CaIn3Bi2 (C2/c, no. 15) was studied in PBEsol, where its a-axis lattice constant equals 11.67 Å, its lattice parameter b equals 6.594 Å, its lattice constant c equals 9.696 Å, its crystallographic density Dx equals 7.899 g/cc, its avg. NN distance rNN equals 3.144 Å and its interaxial angle β in the conventional cell equals 115.2 degrees.
Within r2SCAN, Cd substituting for Nb in A15 Nb3Si (Pm-3n) (1 in 24) is found to have an a-axis lattice constant of 5.109 Å, a mean dopant-site bond length (CN = 14) of 3.025 Å and a relative change in volume per atom of 0.603 %.